{"compound": "single adatom of Bi at a step of type A (square microfacet) on Cu(111)", "method": "transition-state theory on RPBE with r2SCAN+rVV10's prefactor", "remark": "the same calculation in r2SCAN+rVV10 missed its lab check on barriers", "jump rate per path over the step edge to the lower terrace at 25 °C [s⁻¹]": 710, "jump rate per path over the step edge to the lower terrace at 100 °C [s⁻¹]": 48000, "jump rate per path over the step edge to the lower terrace at 250 °C [s⁻¹]": 5.9e+06, "jump rate per path over the step edge to the lower terrace at 400 °C [s⁻¹]": 8.4e+07}
{"compound": "adsorbed Au monomer at a type-B step (triangular microfacet) on Ir(111)", "method": "transition-state theory on PBEsol with r2SCAN+rVV10's prefactor", "remark": "the same calculation in r2SCAN+rVV10 missed its lab check on barriers", "jump rate per path over the step edge to the lower terrace at 25 °C [s⁻¹]": 3.5e+07, "jump rate per path over the step edge to the lower terrace at 100 °C [s⁻¹]": 2.8e+08, "jump rate per path over the step edge to the lower terrace at 250 °C [s⁻¹]": 3.1e+09, "jump rate per path over the step edge to the lower terrace at 400 °C [s⁻¹]": 1.2e+10}
{"compound": "adsorbed Hf monomer at a type-B step (triangular microfacet) on Al(111)", "method": "transition-state theory on r2SCAN+rVV10", "remark": "this method missed its lab check on barriers; the adatom is metastable, as it's lower once it enters or rearranges the surface", "jump rate per path over the step edge to the lower terrace at 25 °C [s⁻¹]": 4.4e-06, "jump rate per path over the step edge to the lower terrace at 100 °C [s⁻¹]": 0.015, "jump rate per path over the step edge to the lower terrace at 250 °C [s⁻¹]": 160, "jump rate per path over the step edge to the lower terrace at 400 °C [s⁻¹]": 27000}
{"compound": "adsorbed Sb monomer at a type-B step (triangular microfacet) on Ru(0001)", "method": "transition-state theory on PBEsol", "remark": "the same calculation in r2SCAN+rVV10 missed its lab check on barriers", "jump rate per path over the step edge to the lower terrace at 25 °C [s⁻¹]": 3.5, "jump rate per path over the step edge to the lower terrace at 100 °C [s⁻¹]": 770, "jump rate per path over the step edge to the lower terrace at 250 °C [s⁻¹]": 360000, "jump rate per path over the step edge to the lower terrace at 400 °C [s⁻¹]": 1.1e+07}
{"compound": "adsorbed Mn monomer at a type-B step (triangular microfacet) on Re(0001)", "method": "transition-state theory on RPBE with r2SCAN+rVV10's prefactor", "remark": "the same calculation in r2SCAN+rVV10 missed its lab check on barriers", "jump rate per path over the step edge to the lower terrace at 25 °C [s⁻¹]": 1.2e+06, "jump rate per path over the step edge to the lower terrace at 100 °C [s⁻¹]": 2e+07, "jump rate per path over the step edge to the lower terrace at 250 °C [s⁻¹]": 4.8e+08, "jump rate per path over the step edge to the lower terrace at 400 °C [s⁻¹]": 2.8e+09}
{"compound": "adsorbed Pt monomer at a type-B step (triangular microfacet) on Au(111)", "method": "transition-state theory on r2SCAN+rVV10", "remark": "this method missed its lab check on barriers; the adatom is metastable, as it's lower once it enters or rearranges the surface", "jump rate per path over the step edge to the lower terrace at 25 °C [s⁻¹]": 0.11, "jump rate per path over the step edge to the lower terrace at 100 °C [s⁻¹]": 52, "jump rate per path over the step edge to the lower terrace at 250 °C [s⁻¹]": 57000, "jump rate per path over the step edge to the lower terrace at 400 °C [s⁻¹]": 2.8e+06}
{"compound": "adsorbed Fe monomer at a type-B step (triangular microfacet) on Hf(0001)", "method": "transition-state theory on PBEsol", "remark": "the same calculation in r2SCAN+rVV10 missed its lab check on barriers; the adatom is metastable, as it's lower once it enters or rearranges the surface; a lower route may have been missed; functionals disagree on its spin", "jump rate per path over the step edge to the lower terrace at 25 °C [s⁻¹]": 1.7e-13, "jump rate per path over the step edge to the lower terrace at 100 °C [s⁻¹]": 2.1e-08, "jump rate per path over the step edge to the lower terrace at 250 °C [s⁻¹]": 0.013, "jump rate per path over the step edge to the lower terrace at 400 °C [s⁻¹]": 22}
{"compound": "a single Ta adatom at an A step (with a square microfacet) of Os(0001)", "method": "transition-state theory on PBEsol with r2SCAN+rVV10's prefactor", "remark": "the same calculation in r2SCAN+rVV10 missed its lab check on barriers", "jump rate per path over the step edge to the lower terrace at 25 °C [s⁻¹]": 8.7e-10, "jump rate per path over the step edge to the lower terrace at 100 °C [s⁻¹]": 1.8e-05, "jump rate per path over the step edge to the lower terrace at 250 °C [s⁻¹]": 1.5, "jump rate per path over the step edge to the lower terrace at 400 °C [s⁻¹]": 790}
{"compound": "single adatom of W at a step of type A (square microfacet) on Ag(111)", "method": "transition-state theory on r2SCAN+rVV10", "remark": "this method missed its lab check on barriers; the adatom is metastable, as it's lower once it enters or rearranges the surface", "jump rate per path over the step edge to the lower terrace at 25 °C [s⁻¹]": 1300, "jump rate per path over the step edge to the lower terrace at 100 °C [s⁻¹]": 84000, "jump rate per path over the step edge to the lower terrace at 250 °C [s⁻¹]": 9.6e+06, "jump rate per path over the step edge to the lower terrace at 400 °C [s⁻¹]": 1.3e+08}
{"compound": "single Sb atom adsorbed at a close-packed step of Nb(110)", "method": "transition-state theory on PBEsol", "remark": "the same calculation in r2SCAN+rVV10 missed its lab check on barriers", "jump rate per path over the step edge to the lower terrace at 25 °C [s⁻¹]": 6.4e-07, "jump rate per path over the step edge to the lower terrace at 100 °C [s⁻¹]": 0.0033, "jump rate per path over the step edge to the lower terrace at 250 °C [s⁻¹]": 57, "jump rate per path over the step edge to the lower terrace at 400 °C [s⁻¹]": 13000}